Calculated properties

With PBEsol+DMFT, we obtain for the (100) surface of WMnNi2 (I4/mmm) (3.5 Å film) a largest lasting moment of a d shell in the paramagnet of 3.559 μB and a largest instantaneous moment of a d shell of 3.723 μB.

With SCAN+rVV10, we obtain for tetragonal RuRh3 (P4/mmm, no. 123) a density of states within about 0.2 eV of the Fermi level of 1.144 states/eV per atom and a mean Fermi velocity of 5.115 10⁵ m/s.

Calculations on orthorhombic YSc2In3N6 (Pmm2, no. 25) with revM06 yield a computed widest gap near the Fermi level of 4.218 eV and a computed gap between filled and empty levels of 4.218 eV.

With PBEsol, we obtain for a (101)-oriented surface of tetragonal cobalt distannide (I4/mcm, no. 140) (d_slab = 6.1 Å) a work function of 4.33 eV.

With N12-SX, we obtain for a substitutional Se impurity at the I site in tetragonal K2TeI4 (I4/mmm, no. 139) (1 of 16 replaced) a computed widest gap near the Fermi level of 1.210 eV, a computed gap between filled and empty levels of 1.031 eV, a net spin moment of the cell of 1 μB and a largest spin moment on one atom of 0.392 μB.

Calculations on a neutral W vacancy in TaNbW2S8 (P-6m2) (48-atom cell) with r2SCAN+D3(BJ) yield a mean outward shift of the defect site's first shell of neighbours of 0.055 Å and a largest shift of a host atom of 0.106 Å.

Calculations on a (010)-oriented surface of monoclinic Sr2AuCu (P21/m, no. 11) (d_slab = 8.9 Å) with r2SCAN+SOC (remark: doubtful: it includes the strain energy of another functional's geometry) yield a surface energy of 0.65 J/m².

Calculations on LaRu2GeP (I4mm) with PET-OMat-S (machine-learned potential) yield a volume of 18.1 Å³ per atom.